DFT results

When Nb on the Si site in alpha-quartz SiO₂ in P3₂21, no. 154 (net spin 2 μB at charge -1 and 1 μB at charge -2) is calculated with HISS (remark: one vibration describes it poorly; such values missed their lab check), the dimensionless Huang–Rhys coupling constant S for the defect relaxing in charge state -1 from its charge -2 geometry is 81, the effective phonon frequency ħΩ for charge state -1 in the -1/-2 configuration coordinate diagram is 46 meV, the effective phonon frequency ħΩ for charge state -2 in the -1/-2 configuration coordinate diagram is 43 meV and the emission FWHM at 0 K for hole capture in charge state -2 is 0.56 eV.